Calculated properties

otherwise hydrogen-covered silicon (001)-(2×1) surface, reaction SiH3CH3(g) → SiH2CH3* + H* (dissociative adsorption) at neighbouring atoms of two dimers in one row (bare Si and bare Si), slab model with a 2.36 nm² lateral cell by transition-state theory on rev-vdW-DF2//r2SCAN+rVV10 (remark: r2SCAN+rVV10 missed its lab check on barriers) -> log10 of the rate constant of crossing the barrier in s⁻¹ (from the adsorbed state, 800 °C) 11.9, log10 of the rate constant of crossing the barrier in s⁻¹ (from the adsorbed state, 1000 °C) 12.0